Computed values

Within r²SCAN, a neutral C interstitial in MgCu6Al (space group P-6m2) (24-atom cell) is found to have a DOS within ~0.4 eV of EF of 0.269 states/eV per atom.

Ba substituting for La (14-fold site) in La3GaAl3 (space group P-1) (1 in 12) was studied in GGA-PBEsol (remark: doubtful: the cells may differ in a second way, such as a distortion that only some of them made, so their differences needn't come from the stated change), where its DOS within ~0.4 eV of EF equals 0.747 states/eV per atom.

Sn3Ni10 (space group P63/m, hexagonal) was studied in optB88-vdW, where its DOS within ~0.4 eV of EF equals 1.151 states/eV per atom.

Within HSE, a neutral niobium-site vacancy (site 2 of 2) in NbTaHfN3 (space group P3m1, trigonal) (48-atom cell) is found to have a DOS within ~0.4 eV of EF of 0.244 states/eV per atom.

A neutral rhodium-site vacancy (4-fold site) in Rh6LaSi3Sb (space group P-6m2, hexagonal) (33-atom cell) was studied in r²SCAN, where its DOS within ~0.4 eV of EF equals 0.402 states/eV per atom.

A neutral Hf vacancy (next to 7 Hf, 4 Ni and 4 Ta) in Hf3TaNi2 (space group Fmm2) (36-atom cell) was studied in GGA-PBEsol, where its DOS within ~0.4 eV of EF equals 0.954 states/eV per atom.

Within r2SCAN+D3(BJ), LaGeI (space group P-3m1) is found to have a DOS within ~0.4 eV of EF of 0.288 states/eV per atom.

Within r²SCAN, a neutral silicon antisite on the tungsten site (15-fold site) in NiW9Si6 (space group C2, monoclinic) (32-atom cell) is found to have a DOS within ~0.4 eV of EF of 0.465 states/eV per atom.

Within BEEF-vdW, a neutral Co-on-Zn antisite in Co3Zn (space group P4/mmm) (32-atom cell) is found to have a DOS within ~0.4 eV of EF of 1.062 states/eV per atom, a spin polarization P close to the Fermi level of -66.29 %, a total spin moment per cell of 37.68 μ_B and a largest local spin magnetic moment μ_spin of 1.664 μ_B.

Within GGA-PBEsol, Ga6Zn3Au5Ag (space group P31m, trigonal) (middle pair) is found to have a DOS within ~0.4 eV of EF of 0.357 states/eV per atom.

A neutral nitrogen-site vacancy (next to 2 Hf and 4 Ti) in ordered Hf0.5Ti1.5CN (space group Pmmm, orthorhombic) (32-atom cell) was studied in r²SCAN, where its DOS within ~0.4 eV of EF equals 0.275 states/eV per atom.

ZnLaMg4 (space group Pmma, orthorhombic) was studied in HSE, where its DOS within ~0.4 eV of EF equals 0.437 states/eV per atom.

A tantalum-on-zirconium substitution in Ga3NbZr4 (space group I4/mcm, tetragonal) (4.17% Ta) was studied in HSE, where its DOS within ~0.4 eV of EF equals 0.734 states/eV per atom.

A cadmium-on-copper substitution (site 1 of 2) in Cu3AsSe4 (space group I-42m, tetragonal) (16.7% Cd) was studied in MVS (remark: doubtful: the average over energy may be far from the value at the Fermi level itself, and can even change the other way), where its DOS within ~0.4 eV of EF equals 0.296 states/eV per atom.

Ti5B3Si2 (space group C2/m, monoclinic) was studied in r²SCAN, where its DOS within ~0.4 eV of EF equals 0.466 states/eV per atom.

A tin-on-magnesium substitution in AlAu4Sc2Mg (space group R-3m, rhombohedral) (1 in 4) was studied in BEEF-vdW, where its DOS within ~0.4 eV of EF equals 0.451 states/eV per atom.